Calculated properties

With r²SCAN+rVV10, we obtain for Cs2CeCl8 (C2/m) a formation energy per atom of -1.98 eV/atom. Calculations on Ca5Zn3 (I4/mcm) with r²SCAN yield a formation energy per atom of -0.19 eV/atom.